Computed values

MnAu2Ag6 (space group C2/m), (001) surface, 18.1 Å film | EV93 | spin polarisation near the Fermi level: -24.80 % | largest spin moment on one atom: 4.061 μB
CaLaZnIn, film, in (110) orientation,, thickness ~8 Å, Eu replacing the outermost Ca atoms | DFT (PBEsol) | spin polarisation near the Fermi level: 33.47 % | largest spin moment on one atom: 6.921 μB